DFT results

compound; symmetry; theory; theoretical electronic band gap [eV]
Hf2TiVO8; C2/m; HSE06; 2.8